Computed values

(10-10)-oriented Sc3Ru2PdIn3 surface (P-62m, #189), 6.6 Å thick layer | hybrid DFT (HSE06) | calculated energy gap 0.00 eV
LaSc3Al8 (Cm, #8), substitutional hafnium impurity at the scandium site (next to 12 Al, 3 La and 1 Sc), 1-in-9 replacement | hybrid DFT (HSE06) | density of states within about 0.4 eV of the Fermi energy 0.422 states/eV per atom